* BaCaSb (space group P4/nmm), (100) surface, 12.3 Å film: r2SCAN+SOC surface formation energy 0.44 J m-2
* CoIr2Mo2Si4 (space group Imm2, No. 44): r2SCAN density of states within about 0.4 eV of the Fermi energy 0.496 states/eV per atom, energy relative to the composition-weighted average of Mo2Co3Si4 and Mo2Ir3Si4 in their Imm2 forms 24.24 meV/atom
* Ga8As3Sb5 (space group Pm), neutral Sb vacancy (site 1 of 5), 32-atom cell: r2SCAN (remark: doubtful: a label or description may not fit the structure that was computed) density of states within about 0.4 eV of the Fermi energy 0.213 states/eV per atom
* Co2IrSc4 (space group R-3m, No. 166), neutral Co_Ir, 28-atom cell, from the pure elements: TM (remark: doubtful: it includes the strain energy of another functional's geometry) defect formation energy 1.40 eV
* Cu4Ge2Si2Y3 (space group Cm, No. 8): r2SCAN Si–neighbour distance averaged over the 3 closest atoms 2.468 Å, Ge–neighbour distance averaged over the 3 closest atoms 2.502 Å
* Pt2Si3 (space group P6_3/mmc, No. 194), Re_Si (4-fold site), 1 in 18: r2SCAN density of states within about 0.4 eV of the Fermi energy 0.310 states/eV per atom
* In7MgSr2 (space group P-4m2, No. 115), Sn_In (site 2 of 5), 1 in 28: MS-PBEl density of states within about 0.4 eV of the Fermi energy 0.308 states/eV per atom
* rock-salt CrN, Pt_Cr, 1 in 16: r2SCAN (remark: not the ground state) ΔE_sub 4.11 eV
* MoNbSe6W (space group Cm, No. 8), atomically thin sheet, 2 layers: optB88-vdW (remark: doubtful: the average over energy may be far from the value at the Fermi level itself, and can even change the other way) density of states within about 0.2 eV of the Fermi energy 0.480 states/eV per atom
* Se2Si (space group P2_1/c, No. 14): HSE06+D3(BJ) formation energy from the elements -0.49 eV atom⁻¹; vs lab value: Se2Si (phase not stated): formation enthalpy = -177.6 kJ/mol (single crystal, 298.15 K, fluorine combustion calorimetry)
* ordered HfTa0.25Nb0.75N2 (space group Pm, No. 6), neutral Vac_Hf (site 2 of 4), 32-atom cell: HSE06 density of states within about 0.4 eV of the Fermi energy 0.272 states/eV per atom
* CeGe2Rh2(1 0 0) surface (space group I4/mmm, No. 139), 8.2 Å film: HISS (remark: doubtful: it includes the strain energy of another functional's geometry) surface formation energy 1.62 J m-2